With r2SCAN, we obtain for a thin (111)-oriented layer of Ti3Ga (about 9 Å thick, with Al for the outermost Ga) (remark: doubtful) an electron work function of 4.53 eV.

With HSE06, we obtain for the Ta8Ni (110) surface (space group No. 139) (13.5 Å film) an electron work function of 4.93 eV.

With r2SCAN, we obtain for the Sc4TiAs5 (100) surface (space group No. 87) (8.4 Å film) an electron work function of 4.01 eV.

Calculations on the SrMgTiPt2 (100) surface (space group No. 119) (6.4 Å film) with HSE06 yield an electron work function of 3.47 eV.

With HISS, we obtain for the Ti4Nb3 (110) surface (space group No. 139) (6.9 Å film) an electron work function of 4.66 eV.

With PBEsol, we obtain for a thin (10-10)-oriented layer of Ni6Zn2Ge (about 12 Å thick (on the ordered crystal's own axes), with Au for the outermost Ni) an electron work function of 5.17 eV.

Calculations on the Rh4NiIn5 (110) surface (space group No. 123) (8.8 Å film) with HSEsol yield an electron work function of 4.58 eV.

Calculations on the Sc3IrGa5 (10-10) surface (space group No. 189) (5.7 Å film) with PBEsol yield an electron work function of 3.76 eV.